In3 Rh1 (Cmcm) by DFT (r2SCAN) -> density 8.941 g/cm³, mean distance to the nearest neighbour 2.767 Å, lattice constant a 3.880 Å, lattice constant b 9.727 Å, lattice constant c 8.806 Å, shortest distance from Rh to another atom 2.756 Å